Calculated properties

Formula  Symmetry  System  Theory  Remark  Result
VMn5Ga4  P4/mmm  (110) surface, 8.0 Å film  DFT (PBEsol)  doubtful  magnetic moment 1.1 μ_B/atom
(110) Zn3Ni2Nb surface  P4/mmm  8.1 Å film  PET-OMat-S (machine-learned potential)  -  surface formation energy 1.6 J/m²
zinc-blende ZnO  -  Cd substitutional on Zn (CdZn), 1 in 16  WC  doubtful: it includes the strain energy of another functional's geometry  substitution energy 1.2 eV
Sb4As2Te3Se  Cm  -  DFT-LDA  -  mean density of states in a window of roughly ±0.4 eV centred on EF 0.232 states/eV per atom
ZnRu4Ti5  P4/mmm  -  r2SCAN meta-GGA  -  mean density of states in a window of roughly ±0.4 eV centred on EF 0.321 states/eV per atom
(110) α-Co2Si surface  -  4.4 Å film  r2SCAN meta-GGA  doubtful: the average over energy may be far from the value at the Fermi level itself, and can even change the other way  mean density of states in a window of roughly ±0.2 eV centred on EF 0.564 states/eV per atom
Sn3HfS7Se  R3m  neutral Sn interstitial (Sn_i), 24-atom cell, from the pure elements  optB86b-vdW  doubtful: it includes the strain energy of another functional's geometry  E_form -0.7 eV
2H-SnS2  P-3m1  Ta substitutional on Sn (TaSn), 1 in 9  r²SCAN+D3(BJ)  -  largest on-site spin moment 0.403 μ_B